Calculated properties

orthorhombic Ag$_5$In$_5$Sr$_2$ [Pmmm] | r2SCAN | σ$_{abs}$/V for a small spherical nanoparticle in water at λ = 400–700 nm 19 μm²/μm³ | σ$_{abs}$/V for a small spherical nanoparticle in water at λ = 700–1350 nm 5.4 μm²/μm³
tetragonal InMg$_5$Sn$_4$ [P4/mmm] | r2SCAN | σ$_{abs}$/V for a small spherical nanoparticle in water at λ = 400–700 nm 12 μm²/μm³ | σ$_{abs}$/V for a small spherical nanoparticle in water at λ = 700–1350 nm 0.36 μm²/μm³
tetragonal Hf$_6$MoPt [I4/mmm] | r2SCAN | σ$_{abs}$/V for a small spherical nanoparticle in water at λ = 400–700 nm 13 μm²/μm³ | σ$_{abs}$/V for a small spherical nanoparticle in water at λ = 700–1350 nm 5.7 μm²/μm³
hexagonal BCoTi [P-62m] | r2SCAN | σ$_{abs}$/V for a small spherical nanoparticle in water at λ = 400–700 nm 9.5 μm²/μm³ | σ$_{abs}$/V for a small spherical nanoparticle in water at λ = 700–1350 nm 4.0 μm²/μm³
tetragonal N$_2$RhSr$_2$ [I4/mmm] | r2SCAN | σ$_{abs}$/V for a small spherical nanoparticle in water at λ = 400–700 nm 13 μm²/μm³ | σ$_{abs}$/V for a small spherical nanoparticle in water at λ = 700–1350 nm 4.3 μm²/μm³
hexagonal InScZr$_6$ [P-6m2] | r2SCAN | σ$_{abs}$/V for a small spherical nanoparticle in water at λ = 400–700 nm 13 μm²/μm³ | σ$_{abs}$/V for a small spherical nanoparticle in water at λ = 700–1350 nm 4.3 μm²/μm³
Sc2AgAu4Al [R-3m] | r2SCAN | σ$_{abs}$/V for a small spherical nanoparticle in water at λ = 400–700 nm 28 μm²/μm³ | σ$_{abs}$/V for a small spherical nanoparticle in water at λ = 700–1350 nm 2.9 μm²/μm³
tetragonal MoN$_2$Ti [P4/mmm] | r2SCAN | σ$_{abs}$/V for a small spherical nanoparticle in water at λ = 400–700 nm 29 μm²/μm³ | σ$_{abs}$/V for a small spherical nanoparticle in water at λ = 700–1350 nm 2.3 μm²/μm³
orthorhombic AlHgSr [Imm2] | r2SCAN | σ$_{abs}$/V for a small spherical nanoparticle in water at λ = 400–700 nm 18 μm²/μm³ | σ$_{abs}$/V for a small spherical nanoparticle in water at λ = 700–1350 nm 5.6 μm²/μm³
tetragonal Ag$_2$GeSnSr [I4mm] | r2SCAN | σ$_{abs}$/V for a small spherical nanoparticle in water at λ = 400–700 nm 16 μm²/μm³ | σ$_{abs}$/V for a small spherical nanoparticle in water at λ = 700–1350 nm 12 μm²/μm³
cubic NNbZr$_3$ [Pm-3m] | r2SCAN | σ$_{abs}$/V for a small spherical nanoparticle in water at λ = 400–700 nm 14 μm²/μm³ | σ$_{abs}$/V for a small spherical nanoparticle in water at λ = 700–1350 nm 4.3 μm²/μm³
rhombohedral Au$_2$Sb$_3$ [R-3m] | r2SCAN | σ$_{abs}$/V for a small spherical nanoparticle in water at λ = 400–700 nm 5.5 μm²/μm³ | σ$_{abs}$/V for a small spherical nanoparticle in water at λ = 700–1350 nm 1.7 μm²/μm³
Sr2PdAuP2 [P-6m2] | r2SCAN | σ$_{abs}$/V for a small spherical nanoparticle in water at λ = 400–700 nm 17 μm²/μm³ | σ$_{abs}$/V for a small spherical nanoparticle in water at λ = 700–1350 nm 11 μm²/μm³
tetragonal PtSc$_2$Zn [P4/mmm] | r2SCAN | σ$_{abs}$/V for a small spherical nanoparticle in water at λ = 400–700 nm 24 μm²/μm³ | σ$_{abs}$/V for a small spherical nanoparticle in water at λ = 700–1350 nm 7.2 μm²/μm³
Ra3In2Bi4 [C2/m] | r²SCAN+rVV10 | σ$_{abs}$/V for a small spherical nanoparticle in water at λ = 400–700 nm 12 μm²/μm³ | σ$_{abs}$/V for a small spherical nanoparticle in water at λ = 700–1350 nm 4.0 μm²/μm³
cubic Sc$_6$Te$_8$Y [Fm-3m] | r²SCAN+rVV10 | σ$_{abs}$/V for a small spherical nanoparticle in water at λ = 400–700 nm 13 μm²/μm³ | σ$_{abs}$/V for a small spherical nanoparticle in water at λ = 700–1350 nm 19 μm²/μm³
tetragonal AlCa$_2$P$_3$Pt$_7$ [I-4m2] | r2SCAN | σ$_{abs}$/V for a small spherical nanoparticle in water at λ = 400–700 nm 17 μm²/μm³ | σ$_{abs}$/V for a small spherical nanoparticle in water at λ = 700–1350 nm 4.0 μm²/μm³
tetragonal Al$_2$Pt$_7$Sn [I4/mmm] | r2SCAN | σ$_{abs}$/V for a small spherical nanoparticle in water at λ = 400–700 nm 14 μm²/μm³ | σ$_{abs}$/V for a small spherical nanoparticle in water at λ = 700–1350 nm 3.4 μm²/μm³
tetragonal AuNb$_2$Ni [P4/mmm] | r2SCAN | σ$_{abs}$/V for a small spherical nanoparticle in water at λ = 400–700 nm 14 μm²/μm³ | σ$_{abs}$/V for a small spherical nanoparticle in water at λ = 700–1350 nm 4.0 μm²/μm³
tetragonal As$_3$La$_2$Rh$_4$Zn [P-4m2] | r2SCAN | σ$_{abs}$/V for a small spherical nanoparticle in water at λ = 400–700 nm 16 μm²/μm³ | σ$_{abs}$/V for a small spherical nanoparticle in water at λ = 700–1350 nm 5.9 μm²/μm³
orthorhombic CuNSr$_2$ [Cmcm] | r2SCAN | σ$_{abs}$/V for a small spherical nanoparticle in water at λ = 400–700 nm 27 μm²/μm³ | σ$_{abs}$/V for a small spherical nanoparticle in water at λ = 700–1350 nm 5.0 μm²/μm³
hexagonal B$_4$NbY [P6/mmm] | r2SCAN | σ$_{abs}$/V for a small spherical nanoparticle in water at λ = 400–700 nm 14 μm²/μm³ | σ$_{abs}$/V for a small spherical nanoparticle in water at λ = 700–1350 nm 4.9 μm²/μm³
monoclinic Br$_5$La$_4$Re [C2/m] | r²SCAN+rVV10 | σ$_{abs}$/V for a small spherical nanoparticle in water at λ = 400–700 nm 11 μm²/μm³ | σ$_{abs}$/V for a small spherical nanoparticle in water at λ = 700–1350 nm 2.3 μm²/μm³
tetragonal CoPtSi$_4$ [P4/mmm] | r2SCAN | σ$_{abs}$/V for a small spherical nanoparticle in water at λ = 400–700 nm 14 μm²/μm³ | σ$_{abs}$/V for a small spherical nanoparticle in water at λ = 700–1350 nm 9.6 μm²/μm³
YMg3Ir [P21/m] | r2SCAN | σ$_{abs}$/V for a small spherical nanoparticle in water at λ = 400–700 nm 21 μm²/μm³ | σ$_{abs}$/V for a small spherical nanoparticle in water at λ = 700–1350 nm 4.6 μm²/μm³
orthorhombic Ce$_2$N$_3$Os [Immm] | r2SCAN | σ$_{abs}$/V for a small spherical nanoparticle in water at λ = 400–700 nm 23 μm²/μm³ | σ$_{abs}$/V for a small spherical nanoparticle in water at λ = 700–1350 nm 4.8 μm²/μm³
orthorhombic La$_2$Mg$_2$Y [Cmmm] | r2SCAN | σ$_{abs}$/V for a small spherical nanoparticle in water at λ = 400–700 nm 19 μm²/μm³ | σ$_{abs}$/V for a small spherical nanoparticle in water at λ = 700–1350 nm 4.0 μm²/μm³
tetragonal MoO$_6$Rh$_2$ [P4$_2$/mnm] | r2SCAN | σ$_{abs}$/V for a small spherical nanoparticle in water at λ = 400–700 nm 18 μm²/μm³ | σ$_{abs}$/V for a small spherical nanoparticle in water at λ = 700–1350 nm 2.6 μm²/μm³
orthorhombic GaSn$_5$ [Cmmm] | r2SCAN | σ$_{abs}$/V for a small spherical nanoparticle in water at λ = 400–700 nm 3.9 μm²/μm³ | σ$_{abs}$/V for a small spherical nanoparticle in water at λ = 700–1350 nm 1.4 μm²/μm³
Y4Ni3Si [Pmm2] | r2SCAN | σ$_{abs}$/V for a small spherical nanoparticle in water at λ = 400–700 nm 21 μm²/μm³ | σ$_{abs}$/V for a small spherical nanoparticle in water at λ = 700–1350 nm 5.0 μm²/μm³
hexagonal AuInMg [P-62m] | r2SCAN | σ$_{abs}$/V for a small spherical nanoparticle in water at λ = 400–700 nm 12 μm²/μm³ | σ$_{abs}$/V for a small spherical nanoparticle in water at λ = 700–1350 nm 3.4 μm²/μm³
monoclinic Ca$_3$Ga$_3$Ir [C2/m] | r2SCAN | σ$_{abs}$/V for a small spherical nanoparticle in water at λ = 400–700 nm 24 μm²/μm³ | σ$_{abs}$/V for a small spherical nanoparticle in water at λ = 700–1350 nm 7.0 μm²/μm³